Calculated properties

With r2SCAN ΔSCF on r2SCAN+rVV10 geometries, we obtain for a surface Al atom (bonded to 8 Al, and to O of the adsorbate; 0.1 Å above the adsorbate-free surface's top heavy atom; one of 2 alike) beside reacted MoO2Cl2 (split into ClMo (on Al), 2 × O (on Al) and Cl (on Al)) on bare Al(111) (coverage 0.91 per nm²) (remark: its lab check passed, but had no case like this; other products may be lower) a BE(Al 2p3/2) relative to the Fermi edge with single-line experimental calibration of 73.20 eV, an EB(Al 2p3/2) − EB(substrate Al 2p3/2) of 0.55 eV, an Al 2p3/2 CLS in the initial-state approximation, relative to the substrate peak of 0.52 eV and a screening component of the substrate-referenced aluminum 2p3/2 binding-energy shift of 0.03 eV. Calculations on gaseous W(NO)⁻ (triplet, anion of: nitrosyltungsten) with ωB97X-D3(BJ) (remark: a ground state's spin is unsure) yield a W–N interatomic distance of 1.737 Å. With a collision-limit estimate on CCSD(T)//PBE0-D3(BJ), we obtain for the gas-phase reaction CoEt(CO)4 → CoEt(CO)3 + CO (remark: not checked against measurements; a large T1 diagnostic) a log₁₀ of the upper-bound high-pressure-limit rate coefficient in s⁻¹ at 200 °C of 7.8, a log₁₀ of the upper-bound high-pressure-limit rate coefficient in s⁻¹ at 300 °C of 9.5 and a log₁₀ of the upper-bound high-pressure-limit rate coefficient in s⁻¹ at 400 °C of 10.7. With HSE06 ΔSCF on r2SCAN+rVV10 geometries, we obtain for a surface In atom (bonded to 5 O, and to O of the adsorbate; 1.3 Å below the adsorbate-free surface's top heavy atom; one of 2 alike) beside the adsorbed product of the step MoO2Cl2 → MoO2Cl* + Cl* on bare bixbyite In2O3(111) (coverage 0.56 per nm²) (remark: its lab check passed, but had no case like this; the product may have lower forms) an EB(In 3d5/2) − EB(substrate In 3d5/2) of 0.07 eV. With r2SCAN + T-matrix and Boltzmann transport, we obtain for interstitial Fe in C [Fd-3m] (neutral, 2 unpaired electrons) (remark: this method missed its lab check; leaves out scattering by the defect's spin or reorientation) a κ_lat(300 K) at a defect concentration of 1×10¹⁷ cm⁻³ of 2310 W m-1 K-1, a κL at 300 K with 1 × 10¹⁸ defects/cm³ of 2080 W m-1 K-1, a phonon contribution to the thermal conductivity at 300 K with 1 × 10¹⁹ defects per cm³ of 1230 W m-1 K-1 and a lattice thermal conductivity κL (300 K, 1e20 defects/cm³) of 406 W m-1 K-1. Calculations on interstitial O in amorphous In-Ga-Zn oxide (In:Ga:Zn = 1:3:6) (at a site where it rests at charge 0 as a peroxide ion, with O bonded to Ga at 1.92 Å, Zn at 2.23 Å, and O bonded to Ga at 1.92 Å, Ga at 1.94 Å) with HISS (remark: a learned potential made the glass; not checked against measurements, and a related check on crystals missed; one site in one model) yield a transition level (-2/0) below Ec of 1.63 eV and a transition level (-2/0) above Ev of 2.01 eV. Calculations on an O atom (bonded to 2 In and 1 Ga; to 3 In and 1 Ga without the defect; 1.73 Å from the defect) at interstitial H (charge +1; as a hydroxyl; nearest metals Zn at 2.5 Å, In at 2.6 Å, In at 2.7 Å, In at 3.1 Å and Ga at 3.2 Å) in amorphous 5:1:6 indium-gallium-zinc oxide with r²SCAN (remark: not checked against measurements; a learned potential made the glass; without the cell's charged background, about 0.2 eV higher per unit of positive charge; with the core hole its sign may differ) yield an initial-state contribution to the O 1s binding energy shift from the average over O atoms in the defect-free film of 0.09 eV and an initial-state O 1s core-level shift (CLS) from the same atom's binding energy in the pristine structure of -0.35 eV. With r2SCAN+rVV10//rev-vdW-DF2, we obtain for an adsorbed CHC layer on the Si-terminated (210) surface of HfSi (lattice constants b < c < a) (slab cell with a surface area of 1.07 nm²) (remark: not checked against measurements) an E_form per adsorbate (mean, 0.9 nm⁻², reference states CH₄(g), H₂(g)) of 3.16 eV, an E_form per adsorbate (mean, 1.9 nm⁻², reference states CH₄(g), H₂(g)) of 3.17 eV, an E_form per adsorbate (mean, 2.8 nm⁻², reference states CH₄(g), H₂(g)) of 3.18 eV, an E_form per adsorbate (mean, 3.7 nm⁻², reference states CH₄(g), H₂(g)) of 3.20 eV, an E_form per adsorbate (mean, 4.7 nm⁻², reference states CH₄(g), H₂(g)) of 3.34 eV and an E_form per adsorbate (mean, 5.6 nm⁻², reference states CH₄(g), H₂(g)) of 3.46 eV. Calculations on the gas-phase reaction SiClI3 → SiClI2 + I with rev-vdW-DF2//PBE0-D3(BJ) yield a molar reaction enthalpy at 298 K of 259.5 kJ mol⁻¹. With r²SCAN, we obtain for interstitial gold (Auᵢ) diffusion in zinc-blende Si₀.₅Ge₀.₅ [F4̄3m] (an ordered alloy, path: the lowest for long-range travel, charge -1) (remark: a rival form or path lies close; not checked against measurements) a lowest eigenvalue of the saddle-point elastic dipole tensor relative to the orientation-averaged ground state (positive for lattice expansion) of -10.9 eV, a middle principal value of the elastic dipole difference between the transition state and the orientational average of the ground state, positive for expansion of 5.9 eV and a max. principal value of the migration dipole tensor, transition state minus orientational average of the ground state (> 0 for expansion) of 5.9 eV. Calculations on oxygen in-diffusion at Ir(111) (10.3 oxygen adatoms per square nanometer (6 per cell), all left on the surface but the most weakly bound, which moves from its best buried site no deeper than 2.15 Å to its best site 2.15 to 4.3 Å deep) with BEEF-vdW on rescaled rev-vdW-DF2 geometries (remark: not checked against measurements) yield an overall barrier height excluding zero-point energy of 2.90 eV. With HSE06-D3(BJ)//r2SCAN+rVV10, we obtain for the reaction Si-H* + AlEt3 → Si-AlEt2* + C2H6 (ligand exchange on a hydrogen-ended surface) on H-saturated Si(100)-(2×1) dimer surface, one H per dimer atom (in-plane supercell area 1.18 nm²) (remark: not checked against measurements) a pre-reaction adsorption energy, negative when bound of -0.84 eV, a reaction energy after desorption of the gaseous product, relative to the separated reactants of -1.11 eV, an E_rxn with the gaseous product still adsorbed, relative to the separated reactants of -1.39 eV and a desorption energy E_des (gaseous product) of 0.28 eV. Calculations on an O atom (neighbours Ga at 1.86 Å (which has 5 O), Ga at 1.88 Å (4 O), In at 2.31 Å (4 O), In at 2.42 Å (6 O); 3.77 Å from the defect) at an O vacancy (charge 0; the missing O was bonded to 3 In and 1 Zn; nearest metals In at 1.7 Å, Zn at 1.7 Å, In at 2.3 Å, In at 2.6 Å and Ga at 3.6 Å) in amorphous InGaZnO4 with r2SCAN with a full core hole (remark: such values missed their lab check; a learned potential made the glass) yield an O K-edge XAS onset shift vs. the same atom in the defect-free structure of -0.06 eV and a shift in the center of gravity of the O K-edge absorption relative to the same atom without the defect of -0.13 eV. Calculations on hydrogen interstitial (H_i) in a-In-Ga-Zn-O with In:Ga:Zn = 1:1:4 (charge state +1, H forms a hydroxyl on an O with two Zn neighbours (1.86, 1.94 Å), nearest other O 1.62 Å from H) with r²SCAN (remark: a learned potential made the glass; this method's wavenumbers just missed their lab check) yield an O-H stretching vibration wavenumber without anharmonic correction of 3092 1/cm, an O-H bond length of 0.995 Å and a QB(H) of 0.63 e. With HSE06 ΔSCF on r2SCAN geometries, we obtain for an O atom (of a hydroxyl; neighbours Ga at 1.94 Å (which has 4 O), Zn at 2.06 Å (4 O); H at 0.972 Å; 0.97 Å from the defect) at interstitial H (charge +1; as a hydroxyl; nearest metals Ga at 2.4 Å, Zn at 2.7 Å, Zn at 2.8 Å, Zn at 2.9 Å and Ga at 3.0 Å) in amorphous 3:1:1 indium-gallium-zinc oxide (remark: a learned potential made the glass; without the cell's charged background, about 0.2 eV higher per unit of positive charge) a ΔBE(O 1s) relative to the O mean in the defect-free film of 1.89 eV. With rev-vdW-DF2//r2SCAN+rVV10, we obtain for CH₄ adsorbed on α-cristobalite SiO₂(101) with 4.9 Si-CH₃ per nm² (molecularly adsorbed at 0.61 per nm²) (remark: not checked against measurements) an electronic adsorption energy ΔE_ads, exothermic negative of -0.12 eV. With r2SCAN on r2SCAN+rVV10 geometries, we obtain for a surface Zr atom (bonded to 6 O, and to Cl of the adsorbate; 0.8 Å below the adsorbate-free surface's top heavy atom; one of 2 alike) beside reacted SiMe3Cl (split into C3H9Si (on O) and Cl (on Zr)) on clean m-ZrO₂(1̄11) (coverage 0.75 × 10¹⁴ cm⁻²) (remark: other products may be lower) a Zr Bader charge (ground state) of 2.64 e, a Zr Bader charge (core-hole state, incl. hole charge) of 2.68 e and a max–min spread in initial-state Zr 3d5/2 chemical shifts among like atoms of 0.14 eV. Calculations on an arsenic-for-gallium substitution (As_Ga) in 3C-gallium(III) phosphide (1×10²⁰ cm⁻³ of defects in the +2 charge state, neglecting phonon-carrier scattering) with r2SCAN + T-matrix and Boltzmann transport (remark: this method missed its lab check on dopants that give free carriers; the defect's scattering is probably a little low) yield an average phonon-defect scattering rate at 0.5 THz due to force-constant changes only of 0.0017 ns⁻¹, an average phonon-defect scattering rate at 1 THz due to force-constant changes only of 0.029 ns⁻¹, an average phonon-defect scattering rate at 1.5 THz due to force-constant changes only of 0.16 ns⁻¹, an average phonon-defect scattering rate at 2 THz due to force-constant changes only of 0.86 ns⁻¹ and an average phonon-defect scattering rate at 3 THz due to force-constant changes only of 28 ns⁻¹. Calculations on the reaction Ru(acac)2(CO)2 → Ru(acac)2(CO)* + CO (Ru(acac)2(CO)2 = bis(acetylacetonato)dicarbonylruthenium) on β-Si3N4(0001) with 6.0 OH and 6.0 NH per nm² (1.50 nm² cell) with r2SCAN+rVV10 (remark: not checked against measurements; the slab has a lower form) yield an energy of the adsorbed products relative to the separated reactants of 0.34 eV, an overall energy change of reaction from isolated reactants to isolated products of 0.54 eV and a desorption energy E_des of the gas-phase product of 0.20 eV. With r²SCAN, we obtain for S substituting for Al at the coincidence interface of RuAl(110) with Si-terminated 3C-SiC(111) (substituting for Al 1.2 Å from the interface plane, one solute atom per 1.64 nm², matched at 13:20 surface cells, rotated by 16.1°, SiC strained by 0.8% and -1.3%) (remark: not checked against measurements; an idealized interface, with no sites tried inside the SiC; the host has moments that may be an artifact) a solute binding energy relative to a substitutional site in bulk RuAl, negative if bound of -0.59 eV. With RPBE, we obtain for Mo_1 on W(110) (remark: the same calculation in r2SCAN+rVV10 missed its lab check on barriers) a minimum activation energy for surface diffusion by hopping of 0.777 eV. Calculations on the gas-phase ligand exchange WF6 + BH3 → WHF5 + BH2F with PBE0-D3(BJ)//ωB97X-D3(BJ) (ωB97X-V for some structures) (remark: not checked against measurements) yield a singlet TS enthalpy at 298 K with respect to the isolated reactants (step 2 of 2) of 16.2 kJ mol⁻¹. With PBEsol + Boltzmann transport with a constant mean free path, we obtain for La₇Ni₃ [P6₃mc] (crystal structure from r2SCAN) (remark: the same calculation in r2SCAN missed its lab check) an ordinary RH at 295 K (H ∥ a, low-field limit, negative if electron-like) of 1.15 ×10⁻¹⁰ m³/C, a weak-field ordinary Hall constant at 295 K for a c-axis field (positive if hole-like) of -13.0 ×10⁻¹⁰ m³/C and a direction-averaged ordinary low-field Hall coefficient RH at 295 K (negative for electrons) of -3.55 ×10⁻¹⁰ m³/C. With CCSD(T)//ωB97X-D3(BJ), we obtain for the gas-phase ion-pair dissociation e⁻ + GaHBr₂ → GaHBr⁺ + Br⁻ + e⁻ (remark: not checked against measurements) a thermochemical reaction threshold ΔE(0 K) of 7.86 eV. With PBEsol (partly with r2SCAN force constants) + T-matrix and Boltzmann transport, we obtain for a hydrogen interstitial defect (Hᵢ) in hexagonal indium(III) nitride (charge state +1, free-carrier scattering neglected, defect concentration 1 × 10²⁰ cm⁻³, directionally averaged) (remark: the same calculation in r2SCAN missed its lab check on dopants that give free carriers; the defect's scattering is probably a little low; from a small supercell, whose images affect the defect strongly; the host's gap nearly or wholly closes in this functional; rough, as an atom is too loosely held to be harmonic) a κph at 300 K for a 20 nm phonon-boundary scattering length of 9.72 W m-1 K-1, a κph at 300 K for a 100 nm phonon-boundary scattering length of 21.3 W m-1 K-1 and a κph at 300 K for a 1000 nm phonon-boundary scattering length of 39.3 W m-1 K-1. With r2SCAN-D4//ωB97X-D3(BJ), we obtain for the gas-phase dissociative electron attachment e⁻ + ZnCl(NEt2) → ZnCl + NEt2⁻ (remark: not checked against measurements) a thermochemical reaction threshold ΔE(0 K) of 2.19 eV. Calculations on gaseous Nb(vinyl)F4⁻ (doublet, anion of: tetrafluoro(vinyl)niobium) with ωB97X-D3(BJ) yield a central atom–ligand distance d(Nb–C) of 2.149 Å, a shortest Nb–F bond length (central atom to ligand) of 1.902 Å, a maximum centre-to-ligand Nb–F distance of 1.991 Å, a smallest ∠(C–Nb–F) of 91 °, a θ_max(C–Nb–F) of 112 ° and a minimum bond angle θ(F–Nb–F) of 88 °. With r2SCAN + Boltzmann transport with a constant mean free path, we obtain for HfV2H4 [I41/a] (r2SCAN structure) (remark: not checked against measurements) a three-axis average of the transverse orbital MR at a field-mean free path product of 100 T nm of 1.4 %, a three-axis average of the transverse orbital MR at a field-mean free path product of 1000 T nm of 41 %, a longitudinal orbital magnetoresistance Δρ/ρ at Bℓ = 100 T nm, averaged over three axes of 0.91 % and a longitudinal orbital magnetoresistance Δρ/ρ at Bℓ = 1000 T nm, averaged over three axes of 17 %. Calculations on a surface Al atom (bonded to 3 N, and to N of the adsorbate; level with the adsorbate-free surface's top heavy atom) beside intact adsorbed NH3 on bare AlN(10-10) (coverage 1.08 per nm²) with HSE06 ΔSCF on r2SCAN+rVV10 geometries (remark: its lab check passed, but had no case like this; its calibration, in a metal, may not carry over) yield an Al 2p3/2 BE (vs. E_vac of the adsorbate-free surface, one-point calibration to experiment) of 77.84 eV. Calculations on charge-compensated Mg-doped tetragonal ZrO₂ (P42/nmc) with Mg on 3.12% of cation sites and vacancies on 1.56% of O sites (lattice-matched to the polar phase's (111) plane under +3% biaxial strain, own minimum-energy orientation, cation disorder from a single Zr₃₁MgO₆₃ SQS) with r2SCAN+rVV10 (remark: the tetragonal cell is distorted, and is tetragonal only on average) yield an average Born effective charge of Mg of 2.23 e, an average Born effective charge of Zr of 5.33 e and an average Born effective charge of O of -2.66 e. Calculations on an isolated [110] nanowire with a diameter of 1.04 nm, made of Mo (molybdenum) [Im3̄m] (24 atoms per unit cell) with PBEsol on rescaled r2SCAN geometries yield a maximum atomic magnetic moment of 0.10 Bohr magnetons, a minimum atomic magnetic moment m_min (negative when opposite to the largest moment) of -0.01 Bohr magnetons and a signed sum of atomic magnetic moments in the 24-atom cell of 0.42 Bohr magnetons. Calculations on an O vacancy near the SiO₂/GaN interface, polar faces of GaN (5.8 Å deep in a-SiO₂ on Ga-face GaN (0001), interface 1, 2 Si neighbours) with HSE (remark: one site in one model; a metastable level; includes a wider rearrangement of the stack; not converged with the cell's size; this method missed its lab check) yield a (+1/0) charge transition level above the a-SiO₂ VBM of 2.62 eV and an E_CBM(a-SiO₂) − ε(+1/0) of 4.85 eV.